{"formula": "Ba2CoPaO6", "sg": "Fm-3m, No. 225", "xc": "r2SCAN+U", "n(Ba 5p) per atom summed over filled states": 5.9, "centre of gravity of the occupied Ba 5p states with respect to the top of the valence band [eV]": -10.64, "n(Co 3d) per atom summed over filled states": 7.1, "centre of gravity of the occupied Co 3d states with respect to the top of the valence band [eV]": -1.74, "n(Pa 6d) per atom summed over filled states": 1.9, "centre of gravity of the occupied Pa 6d states with respect to the top of the valence band [eV]": -2.96}
{"formula": "MgNiAs", "sg": "R-3m, No. 166", "xc": "r2SCAN", "ρλ product along the least favorable axis [×10⁻¹⁶ Ω m²]": 14.3}
{"formula": "Y2Ni4IrGe3", "sg": "P-4m2, No. 115", "xc": "r2SCAN", "n(Y 4d) per atom summed over filled states": 2.1, "normalized first moment of the occupied Y 4d projected density of states about EF [eV]": -2.81, "n(Ni 3d) per atom summed over filled states": 8.9, "normalized first moment of the occupied Ni 3d projected density of states about EF [eV]": -2.19, "n(Ir 5d) per atom summed over filled states": 8.1, "normalized first moment of the occupied Ir 5d projected density of states about EF [eV]": -3.05}
{"formula": "C7H9NO2S", "sg": "P1, No. 1", "xc": "r2SCAN+rVV10 shifted to the HSE06 gap", "E_onset (direct absorption, α = 1/μm) [eV]": 5.11, "calculated excess of the optical onset over the energy gap [eV]": 0.01, "E_onset (direct absorption, α = 10/μm) [eV]": 5.19, "α at 589 nm (direct transitions only) [per μm]": 0.00, "photovoltaic efficiency limit of a 0.5 μm film from direct optical transitions [%]": 0.0}